Calculated properties

r2SCAN predicts that an O atom (bonded to 1 Ga and 2 Zn; 2.98 Å from the defect) at interstitial H (charge -1; as a hydroxyl; nearest metals Zn at 2.3 Å, Zn at 2.5 Å, Ga at 2.6 Å, Zn at 2.6 Å and Ga at 2.7 Å) in a-InGaZnO4 (remark: such values missed their lab check; a learned potential made the glass; metals trap two of the electrons, and in HSE06 such forms are almost never as stable as charge +1) has a ¹⁷O quadrupolar coupling constant C_Q of 3.03 MHz and an asymmetry parameter of the nuclear quadrupole interaction of 0.55.